We ran r2SCAN meta-GGA on the (2-1-13) facet of AlVO3 (space group R-3) and found that its surface formation energy is 1.77 J/m2.
We ran r2SCAN meta-GGA on Y2NiSi3 (space group Fddd) and found that its net magnetic moment μ is 0.00 μB/atom.